First-principles data

| formula | system | functional | Y 5s weight in the excess-electron MO of the relaxed anion [%] | Y 4d weight in the excess-electron MO of the relaxed anion [%] | fraction of the relaxed anion's excess-electron orbital outside the occupied free-atom shells [%] | RMS radius of the excess-electron orbital in the relaxed anion [Å] |
|---|---|---|---|---|---|---|
| gaseous Y(OH)(OEt)2 | name: diethoxo(hydroxo)yttrium | ωB97M-V//ωB97X-D3(BJ) | 45 | 17 | 35 | 2.9 |